HSE03 gives CdGaSbS (R3m) a theoretical direct gap Eg,dir of 0.705 eV.

r2SCAN+D3(BJ) predicts that CaInGeH (P3m1) has a theoretical E_gap of 0.7 eV.

PET-OMat-S (machine-learned potential) gives Sc2Sn (I4/mmm) (remark: doubtful: it relaxed to a cell whose proportions differ from the given one's by over 8%) a ΔHf of -0.4 eV/atom.

In the lab, unstrained Cu2O (Pn-3m) shows a highest zone-centre phonon of 637 cm⁻¹ (Γ4- (Γ15-) mode). DFT-r2SCAN gives Cu2O (Pn-3m) (-1.5% uniaxial strain along [110]) (remark: without LO-TO splitting) a highest Γ-point phonon frequency of 649 cm-1.

DFT-HSE06 gives HfAl2Mn3 (P4/mmm) (+5.4% shear strain between [100] and [001]) a minimum optical phonon frequency ω_min at the Γ point (imaginary modes negative) of 101.4 cm-1.

DFT-PBEsol predicts that CaPtAuIn (R3m) has a ΔHf of -0.6 eV/atom.

rVV10 predicts that B2 MnPd (Pm-3m) (remark: not the ground state; doubtful) has a mean magnitude of the group velocity on the Fermi surface of 4.778 10⁵ m/s.

SevenNet-0 (machine-learned potential) predicts that InAl2P3 (Imm2) (+1.2% biaxial strain in the (001) plane) has an elastic strain energy of 2.142 meV per atom and a half-trace of the in-plane stress tensor (compression negative) of 1.272 GPa.

MACE-MPA-0 (machine-learned potential) gives CuAlO2 (I-42d) a minimum optical phonon frequency ω_min at the Γ point (imaginary modes negative) of 51.96 cm-1.

evGW0@r2SCAN gives CaZnP (C2/m) (+3% uniaxial strain along [010]) a theoretical E_gap of 1.2 eV.

DFT-HSE06 gives ordered Cd0.4Zn0.6Te (I-4m2) (+1.2% shear strain between [100] and [001]) (remark: without LO-TO splitting) a highest Γ-point phonon frequency of 191 cm-1.

DFT-HSE06 gives InAl3N3P (Pm) a ΔHf of -0.8 eV/atom.

DFT-PBEsol gives YZrCu2Ga2 (P-6m2) an elastic modulus C33 of 126.8 GPa, an elastic modulus C44 of 59.37 GPa, an isotropic Poisson ratio (VRH) of 0.263, a polycrystalline longitudinal elastic wave velocity vl of 5.101 km/s, a transverse wave speed cT in a polycrystalline solid of 2.894 km/s and an elastic-constant Debye temperature TD of 369.6 K.

SevenNet-l3i5 (machine-learned potential) gives NiNbP2 (P63/mmc) (remark: without LO-TO splitting) a highest Γ-point phonon frequency of 419 cm-1.

DFT-r2SCAN gives HfSSe (P3m1) a theoretical direct gap Eg,dir of 1.090 eV.

r2SCAN+SOC gives ordered TiTa0.5Nb0.5Ge2As2 (I4mm) a volume of 17 Å3/atom.

PET-OMat-S (machine-learned potential) gives VGeAs (I4mm) a ΔHf of -0.2 eV/atom.

DFT-HSE06 predicts that WCoP (P-62m) has a theoretical E_gap of 0.0 eV.

DFT-r2SCAN predicts that ScPdSi (P-62m) has a basal-plane resistivity due to electron-phonon scattering at 300 K of 52.85 μΩ-cm, a phonon-limited resistivity along the c axis at 300 K of 22.37 μΩ-cm, a dimensionless electron–phonon coupling λel-ph of 0.463 and a mean free path le of conduction electrons at 300 K of 4.413 nm.

DFT-r2SCAN predicts that Sc3ZnIn3Si2 (P-62m) has an intrinsic resistivity at 300 K of 59 μΩ-cm.

DFT-PBEsol gives ordered Ba0.5Sr1.5MgAs2 (Cm) (+1.5% uniaxial strain along [001]) (remark: without LO-TO splitting) a highest Γ-point phonon frequency of 275 cm-1.

r2SCAN+SOC predicts that Sc3Pd2Ni (P4/mmm) has a density of states N(E) averaged over approximately EF ± 0.2 eV of 0.581 states/eV per atom.

DFT-r2SCAN gives CaSnTe2 (P4/mmm) a ΔHf of -1.1 eV/atom.

rVV10 predicts that N2Te3O (Cc) has a minimum optical phonon frequency ω_min at the Γ point (imaginary modes negative) of 48.54 cm-1.